First-principles data

formula, space group, case, functional, remark, result
"post-reactive complex for RhCl(CO)₂ + Si₂H₆ → RhH(CO)₂ + SiH₃SiH₂Cl (ligand exchange, gas phase)", -, spin multiplicity 1, PBE0-D3(BJ)//ωB97X-D3(BJ), not checked against measurements, enthalpy at 298 K relative to the separated reactants -146.0 kJ/mol
hexagonal La2O3, P-3m1, Na on La's site, HSE06 hybrid DFT, this charge state isn't settled, "distance from the Na atom to its nearest neighbour, O (charge +1) 2.21 Å; displacement of the Na atom from the lattice site (charge +1) 0.53 Å; distance from the Na atom to its nearest neighbour, O (charge 0) 2.25 Å; displacement of the Na atom from the lattice site (charge 0) 0.36 Å; distance from the Na atom to its nearest neighbour, O (charge -2) 2.33 Å; displacement of the Na atom from the lattice site (charge -2) 0.16 Å"
B1 magnesium monoxide, -, Pt interstitial (Ptᵢ), r2SCAN meta-GGA, the spin is unsure; a lower state may be missing, "unpaired electrons (charge +2) 0.0; unpaired electrons (charge +1) 1; unpaired electrons (charge 0) 0.0; local moment on the Pt atom (charge +1, in its PAW sphere) 0.54 μB"
monoclinic ZrO2, P21/c, "interstitial H, net spin 1 μB at charge 0 and 0 μB at charge -1, in a metastable form at charge 0", DD-r2SCAN, one charge is never the lowest (negative U); the host also self-traps holes; such values missed their lab check, vertical emission energy if radiative (hole capture at charge -1) 1.33 eV; vertical photoionization energy (hole release from charge 0) 4.99 eV
adsorbed MoBr₃ on Mo(110) with preadsorbed N at 8.0 atoms/nm², -, surface cell area 1.12 nm², rev-vdW-DF2, an adsorbed state may be short-lived, net Bader charge on the adsorbate 0.32 e; work function change on adsorption 0.02 eV; highest harmonic wavenumber of the adsorbate 302 cm-1
gaseous Mo(CO)2(CNMe)⁺, -, "doublet, cation of: dicarbonyl(methyl isocyanide)molybdenum", B2GP-PLYP-D3(BJ)//ωB97X-D3(BJ), a ground state's spin is unsure, electronic energy of the quartet relative to the doublet 0.33 eV
surface decomposition of Ti(C₂H₅)(CH₃)Cl₂* to Ti(C₂H₄)(CH₃)Cl₂* + H* on the Al termination of Al₃Ti(110), -, -, rev-vdW-DF2, this method puts whole depositions too far uphill, reaction energy (each species adsorbed separately) 0.35 eV
wurtzite aluminium nitride, P6₃mc, "vacancy–H defect pair (V_Al–Hᵢ), charge +1, spin 3/2, about Cs symmetry, nucleus: N with 3 Al at 1.88 to 1.90 Å, with the most spin, mean of 3 alike", HSE06 hybrid DFT, a state with opposed spins is lower; the ground state is unsure, principal ¹⁴N hyperfine value (smallest in size) -4.21 MHz; principal ¹⁴N hyperfine value (middle in size) -4.30 MHz; principal ¹⁴N hyperfine value (largest in size) 33.3 MHz; core-polarization part of the isotropic ¹⁴N hyperfine coupling -12.4 MHz
"missing O atom with F added, near the boundary of amorphous HfO₂ on amorphous InGa₃Zn₂O₈", -, "a-InGa₃Zn₂O₈ side of interface 1, d = 1.4 Å", HSE06 hybrid DFT, one site in one model; shallow levels aren't counted; includes a wider rearrangement of the stack, stable charge across the gap of amorphous InGa3Zn2O8 1 e
aluminium, Fm3̄m, "H interstitial (Hᵢ), p(H₂) = 1 bar, compound formation neglected", r2SCAN+rVV10 on rescaled r2SCAN geometries, -, log10 of the solubility in H atoms per host atom (100 °C) -13.9; log10 of the solubility in H atoms per host atom (400 °C) -9.0; log10 of the solubility in H atoms per host atom (800 °C) -6.6
Hf₀.₅Zr₀.₅O₂:Gd (12.5 cat%) in the monoclinic P21/c phase with compensating V_O on 3.12% of sites, -, "εxx = εyy = +2% referred to the polar phase's (111) plane, this phase's own lowest-energy orientation, one SQS realization, Hf₁₄Zr₁₄Gd₄O₆₂", GGA-PBEsol, not checked against measurements, "mean static permittivity (at fixed strain) 20.3; static permittivity normal to the film (at fixed strain, with its long axis at about 55° to the film's normal, its twofold axis at about 55° to the film's normal and the normal within its obtuse angle) 20.6; mean optical permittivity 5.13; lowest principal static permittivity (at fixed strain) 17.5; middle principal static permittivity (at fixed strain) 21.0; highest principal static permittivity (at fixed strain) 22.4"
bare W(110), -, "ordered monolayer of the amine C12H27N (R-NH2 → RNH2*, R = dodecyl), 4.72 molecules per nm², 1 per cell", BEEF-vdW on rev-vdW-DF2 geometries, this kind of calculation missed its lab check; such changes were mostly too negative, change in work function on coating -2.94 eV